DFT results

At the RPBE//r2SCAN+rVV10 level, the reaction F(g) → F(surface) on initially bare TiN(100), after adsorbing 1.4 F per nm² (0.71 nm² cell) (remark: not checked against measurements) shows a ΔE_r averaged over coverage from 0 to this value of -5.11 eV.

At the RPBE//r2SCAN+rVV10 level, the reaction H2O(g) → O(surface) + H2(g) on O adsorbed on clean Cu(100), coverage 7.9 nm⁻² (1.01 nm² slab cell) (remark: r2SCAN+rVV10 missed its lab check) shows a ΔE_r averaged over coverage from 0 to this value of 1.06 eV.

At the rev-vdW-DF2//r2SCAN+rVV10 level, the reaction HF(g) → F(surface) + 1/2 H2(g) on F adsorbed on clean Al(110), coverage 1.1 nm⁻² (0.90 nm² slab cell) (remark: r2SCAN+rVV10 missed its lab check) shows a ΔE_r averaged over coverage from 0 to this value of -1.63 eV.

At the rev-vdW-DF2//r2SCAN+rVV10 level, the reaction HCl(g) → HCl(surface, split or whole) on HCl/a-InGaZnO4 (coverage 0.9 nm⁻², clean starting surface) (1.16 nm² slab cell) (remark: not checked against measurements; one patch of a glass that a learned potential made) shows a ΔE_r averaged over coverage from 0 to this value of -2.29 eV.